1. hexagonal Ni₂Al₃ (space group P6₃/mmc, No. 194), at a pressure of 6 GPa: LAK density of states within about 0.2 eV of the Fermi level 0.421 states/eV per atom
2. InGa2 (space group I4/mmm), +1% uniaxial strain along [100]: LDA (remark: doubtful: the k-mesh, or the interpolation on it, may be too coarse) density of states within about 0.2 eV of the Fermi level 0.381 states/eV per atom, mean Fermi velocity 11.52 10⁵ m/s